Task: estimate the scalar-relativistic r2SCAN result for an isolated neutral Sb–Au atom pair (lowest electronic state found, spin-unrestricted).
Answer: Nα − Nβ at R = 1.5 Å 2, Nα − Nβ at R = 1.6 Å 2, Nα − Nβ at R = 1.8 Å 2, Nα − Nβ at R = 2 Å 2, Nα − Nβ at R = 2.2 Å 2 and Nα − Nβ at R = 2.4 Å 2

Task: estimate the HSE06 ΔSCF on r2SCAN+rVV10 geometries result for a Ga atom (bonded to 6 O) of gaseous tris(acetylacetonato)gallium (Ga(acac)3) (isolated molecule) (remark: its lab check passed, but lacked some of these elements; its calibration, in a metal, may not carry over).
Answer: Ga 2p3/2 ionization potential (IP, relative to vacuum, aligned to one experimental line) 1122.69 eV